Simulation summary

Q: What does an optimally tuned hybrid give for brookite TiO₂?
A: The calculated E_gap is 4.05 eV.
As measured, it has a band gap of 3.2 eV (brookite).